| compound | theory | remark | result |
|---|---|---|---|
| aluminum (110) (Fm-3m)/KNdTe2 (10-14) (R-3m) | r²SCAN+rVV10 | this method failed a lab check: work of separation | W_sep 0.543 J/m² |
| Fm-3m PbTe(100) on Pmc21 ScAlN2(010) [wurtzite (10-10)] | r²SCAN+rVV10 | - | W_sep 0.990 J/m²; minimum atom–atom distance between film and substrate 2.40 Å; potential step due to the interface dipole 1.37 eV |
| HfW2 (100) (Fd-3m)/hafnium oxide (100) (P42/nmc) | r²SCAN+rVV10 | this method failed a lab check: work of separation | W_sep 2.71 J/m² |
| InSbS3 (001) (Pnma)/lead telluride (111) (Fm-3m) | r²SCAN+rVV10 | - | W_sep 0.271 J/m²; minimum atom–atom distance between film and substrate 3.07 Å; potential step due to the interface dipole 0.235 eV |
| magnesium pyrovanadate (001) (P-1)/hafnium oxide (001) (P42/nmc) | r²SCAN+rVV10 | - | W_sep 1.13 J/m²; minimum atom–atom distance between film and substrate 1.96 Å; potential step due to the interface dipole -0.975 eV |
| tungsten disulfide (0001) (P63/mmc)/calcium fluoride (111) (Fm-3m) | r²SCAN+rVV10 | - | W_sep 0.243 J/m²; minimum atom–atom distance between film and substrate 3.05 Å; potential step due to the interface dipole 0.137 eV |
| AlInAs2 (100) (P-4m2) [zincblende (110)]/lead fluoride (110) (Fm-3m) | r²SCAN+rVV10 | - | W_sep 1.39 J/m²; minimum atom–atom distance between film and substrate 1.73 Å; potential step due to the interface dipole 1.63 eV |
| Co2MnGa (100) (Fm-3m)/alumina (100) (C2/m) | r²SCAN+rVV10 | this method failed a lab check: work of separation | W_sep 1.59 J/m² |
| potassium hydride (100) (Fm-3m)/magnesium selenide (100) (Fm-3m) | r²SCAN+rVV10 | - | W_sep 0.507 J/m²; minimum atom–atom distance between film and substrate 2.62 Å; potential step due to the interface dipole -3.13 eV |
| tungsten (110) (Im-3m)/dimolybdenum nitride (001) (I41/amd), lattice match 3 | r²SCAN+rVV10 | - | W_sep 4.32 J/m²; minimum atom–atom distance between film and substrate 2.11 Å; contact potential difference V_CPD 1.25 eV |
| silver indium sulfide (101) (I-42d)/barium metasilicate (001) (P212121) | r²SCAN+rVV10 | - | W_sep 0.703 J/m²; minimum atom–atom distance between film and substrate 2.16 Å; potential step due to the interface dipole 2.46 eV |
| brookite-type titanium dioxide (001) with a thallium (0001) overlayer | r²SCAN+rVV10 | this method failed a lab check: a work of adhesion's change between two substrates | W_sep 0.520 J/m²; metal–substrate work of adhesion Wa (not exceeding 2σ_metal) 0.524 J/m²; contact angle 83.3 deg |
| carbon (0001) (P63/mmc)/NiMnSb (111) (F-43m) | r²SCAN+rVV10 | - | W_sep 0.478 J/m²; minimum atom–atom distance between film and substrate 2.78 Å; contact potential difference V_CPD 0.225 eV |
| ScAlN2 (010) (Pmc21) [wurtzite (10-10)]/Ca4P2O (001) (I4/mmm) | r²SCAN+rVV10 | - | W_sep 1.32 J/m²; minimum atom–atom distance between film and substrate 2.46 Å; potential step due to the interface dipole -0.812 eV |
| rhodium monotelluride (10-10) (P63/mmc)/chromium (110) (Im-3m) | r²SCAN+rVV10 | - | W_sep 2.68 J/m²; minimum atom–atom distance between film and substrate 2.57 Å; contact potential difference V_CPD -0.0100 eV |
| ruthenium dioxide (100) (P42/mnm)/SrN2O6 (110) (Pa-3) | r²SCAN+rVV10 | this method failed a lab check: work of separation | W_sep 0.735 J/m² |
| Fm-3m YSe(100) on C2/c Y2SiO5(10-1) | r²SCAN+rVV10 | this method failed a lab check: work of separation | W_sep 0.831 J/m² |
| NbAu2 (10-11) (P6/mmm)/cobalt aluminide (110) (Pm-3m) | r²SCAN+rVV10 | - | W_sep 3.55 J/m²; minimum atom–atom distance between film and substrate 2.52 Å; contact potential difference V_CPD -0.200 eV |
| tellurium (10-10) (P3121)/neodymium oxyselenide (0001) (P-3m1) | r²SCAN+rVV10 | - | W_sep 0.392 J/m²; minimum atom–atom distance between film and substrate 2.72 Å; potential step due to the interface dipole 0.125 eV |
| KSnAs (10-10) (P63mc)/lanthanum yttrium oxide (001) (Pnma) | r²SCAN+rVV10 | - | W_sep 0.977 J/m²; minimum atom–atom distance between film and substrate 2.11 Å; potential step due to the interface dipole 0.0879 eV |
| Zr2Ni (110) (I4/mcm)/ferric oxide (10-11) (R-3c) | r²SCAN+rVV10 | this method failed a lab check: work of separation | W_sep 4.61 J/m² |
| AlInP2 (100) (P-4m2) [zincblende (110)]/copper indium sulfide (101) (I-42d), lattice match 3 | r²SCAN+rVV10 | - | W_sep 0.994 J/m²; minimum atom–atom distance between film and substrate 2.14 Å; potential step due to the interface dipole -0.0440 eV |
| sodium (110) (Im-3m)/Ir3Si4 (100) (Pnma) | r²SCAN+rVV10 | - | W_sep 1.47 J/m²; minimum atom–atom distance between film and substrate 2.81 Å; contact potential difference V_CPD -1.81 eV |
| Nb2AlC (0001) (P63/mmc)/manganese telluride (0001) (P63/mmc) | r²SCAN+rVV10 | this method failed a lab check: work of separation | W_sep 2.43 J/m² |